HSE06 (partly with r2SCAN force constants) + T-matrix and Boltzmann transport run on aluminum arsenide, carbon incorporated on the aluminum sublattice, [defect] = 1×10²⁰ cm⁻³, q = +1, ignoring scattering from mobile carriers (remark: the same calculation in r2SCAN missed its lab check on dopants that give free carriers; the defect's scattering is probably a little low) finished: LTC at 300 K with the defect modelled solely by changes in interatomic force constants = 49.2 W/(m K)
r2SCAN run on m-hafnium oxide, nickel incorporated on the hafnium sublattice, N↑ − N↓ equivalent to 1 μB at q = +1 and 2 μB at q = 0 (remark: the same atoms are lower as another defect; the spin is unsure) finished: total mass-weighted distortion ΔQ (+1/0) = 1.94 amu^½ Å, maximum atomic displacement between charge states +1 and 0 = 0.19 Å
RPBE//r2SCAN+rVV10 run on initially bare Al(100), after adsorbing 12.6 F per nm², reaction F(g) → F(surface), 1.27 nm² cell (remark: r2SCAN+rVV10 missed its lab check; a rebuilt layer, which a real surface needn't reach) finished: mean ΔE_rxn from zero up to this coverage = -5.20 eV
PBE0-D3(BJ)//ωB97X-D3(BJ) run on reaction Ge(NH2)2(g) + e⁻ → Ge(NH2)(g) + NH2⁻(g) (remark: not checked against measurements) finished: thermodynamic threshold energy at 0 K = 2.96 eV
rev-vdW-DF2//r2SCAN+rVV10 run on unpassivated Ge(100) p(2×2) surface with buckled dimers, reaction HfCl4 → HfCl3* + Cl* (dissociative adsorption), in-plane supercell area 1.28 nm² (remark: not checked against measurements) finished: binding energy before reaction (negative if bound) = -0.83 eV, reaction energy relative to the separated reactants = -0.66 eV, reaction energy at the most stable site found, from separated reactants to product = -0.68 eV
HSE06 on r2SCAN+rVV10 geometries run on gadolinium-doped wurtzite AlN (33.3% of cation sites), (0001) film, +2% biaxial strain, one Al32Gd16N48 SQS (remark: this method missed its lab check; 4f levels left out) finished: calculated electronic band gap (counting any defect levels) = 3.5 eV
r2SCAN-D4//ωB97X-D3(BJ) run on gas-phase reaction e + RuI4 → RuI3 + I⁺ + 2e (remark: not checked against measurements; includes a large, rough spin-orbit shift) finished: thermodynamic threshold energy at 0 K = 12.24 eV
HSE06 run on interstitial oxygen in amorphous indium gallium zinc oxide (In:Ga:Zn = 1:4:1), at a site where it rests at charge 0 as a peroxide ion, with O bonded to Zn at 1.96 Å, Ga at 2.08 Å, and O bonded to Ga at 1.88 Å, Zn at 2.08 Å (remark: a learned potential made the glass; not checked against measurements, and a related check on crystals missed; the RPA puts such levels lower in energy; one site in one model) finished: (0/2-) defect level below the bottom of the conduction band = 0.82 eV
RPBE ΔSCF on r2SCAN+rVV10 geometries run on (110) surface of molybdenum with a 2×1 superstructure of oxygen in threefold hollows at half-monolayer coverage, C atom (in CH3S; bonded to 3 H and S) of reacted MeSH (split into CH3S (on Mo) and H (on Mo)), at a coverage of 0.89/nm² (remark: its lab check passed, but had no case like this; other products may be lower) finished: C 1s BE (vs. E_F, one-point calibration to experiment) = 284.56 eV
B2GP-PLYP-D3(BJ)//ωB97X-D3(BJ) run on gas-phase dissociation EtCOMe → CH3CH2CO + CH3, parent molecule: 2-butanone (remark: not checked against measurements) finished: bond cleavage energy at 0 K = 3.46 eV
B3LYP-D4/C-PCM run on H2PO4⁻-assisted hydrolysis of the Si–O bond in Si(OH)3-OSi(OH)3 (SiO2 cluster model) in aqueous solution, 3 additional explicit water molecules, 1 M etchant, associative mechanism (remark: this method missed its lab check) finished: free energy difference at 25 °C between the two points that fix the ωB97M-V barrier (upper minus lower) = 83.0 kJ/mol
PBEsol ΔSCF on r2SCAN geometries run on α-quartz silica, complex formed by carbon incorporated on the silicon sublattice and the potassium interstitial, charge +1, atom: K with 8 O at 2.39 to 3.21 Å, 1 C at 2.95 Å and 3 Si at 3.02 to 3.05 Å, part of the defect (remark: such values missed their lab check, which had only other elements) finished: K 2p core-level binding energy shift relative to interstitial K in charge state +1 = -0.14 eV
HSE06 on r2SCAN geometries run on amorphous InGaZnO4 of low density (4.75 g/cm³), In atom (bonded to 6 O; 3.55 Å from the defect) at an O vacancy holding two H (charge 0; as two H on metals; the missing O was bonded to 1 In, 1 Ga and 1 Zn; nearest metals Ga at 2.0 Å, Zn at 2.2 Å, In at 2.2 Å, Ga at 3.0 Å and Zn at 3.7 Å) (remark: such values missed their lab check, which had only other elements; a learned potential made the glass) finished: quadrupole coupling constant C_Q of ¹¹⁵In = -197 MHz
RPBE run on pseudomorphic V on Au(100) (remark: the same calculation in r2SCAN+rVV10 missed its lab check on wetting) finished: energy per atom to add ML 1, referenced to strain-free bulk metal (negative if wetting) = 1.07 eV, first-monolayer wetting energy per unit area relative to the bulk metal (negative = wetting) = 1.94 J m-2, cohesive energy per atom of the first monolayer on the substrate, including film–substrate bonding, vs. free atoms (positive = bound) = 3.76 eV, energy per film atom to move the first monolayer from on top of the substrate to just below its top layer = -1.15 eV
PBE0-D3(BJ)//ωB97X-D3(BJ) run on gaseous RhCp(N2), name: (cyclopentadienyl)(dinitrogen)rhodium (remark: not checked against measurements) finished: vertical photodetachment energy of the anion = 1.32 eV
r2SCAN + transition-state theory with r2SCAN vibrations run on Zr vacancy on the Si/Zr-terminated (001) surface of CrB-type ZrSi, bulk-truncated surface (remark: this method missed its lab check on pure metals' adatoms; a lower path may exist; uses lower magnetic states in which it wasn't relaxed; this ideal face wouldn't be stable in equilibrium) finished: log₁₀(D_⊥ / cm² s⁻¹) of the defect at 300 °C, perpendicular to [100] = -34.6, log10 of the surface mass-transport diffusivity δD (cm³/s) at 100 °C across [100], stoichiometric crystal = -69.0, log10 of the surface mass-transport diffusivity δD (cm³/s) at 300 °C across [100], stoichiometric crystal = -47.7, log10 of the surface mass-transport diffusivity δD (cm³/s) at 400 °C across [100], stoichiometric crystal = -41.8